Computed values

crystal & space group & functional & result \\
\hline
KGdP₂O₇·2H₂O & P2₁/c & DFT (r2SCAN) & absolute value of the nuclear quadrupole coupling constant of gadolinium 228 MHz; highest Gd NQR frequency 116 MHz \\
Li₂BaThBr₈ & P2/m & r2SCAN+rVV10 & absolute value of the nuclear quadrupole coupling constant of barium 48.7 MHz; highest Ba NQR frequency 27.3 MHz; Vzz at the Th nucleus -23.9 ×10²¹ V/m²; asymmetry parameter of the electric field gradient at Th 0.42; absolute value of the nuclear quadrupole coupling constant of thorium 1794 MHz; highest Th NQR frequency 521 MHz \\